crystal  symmetry  functional  formation energy [eV/atom]
Y3Sc2Ge3  P63/mcm  r²SCAN  -0.92
tetragonal Zr3Ba4O10  I4/mmm, no. 139  r²SCAN  -3.51